Calculated properties

[DFT (LDA)] TiCo4Pt (F-43m, No. 216), Ir(Co), site fraction 1/16: average DOS within approximately ±0.4 eV of the Fermi level = 1.441 states/eV per atom, DOS spin polarization near E_F = -53.74 %, total spin magnetic moment of the cell = 19.94 μ_B, maximum atom-resolved spin moment = 1.373 μ_B
[DFT-r2SCAN] Mn4Ni5PdCu2 (I4mm): E_f = -0.20 eV per atom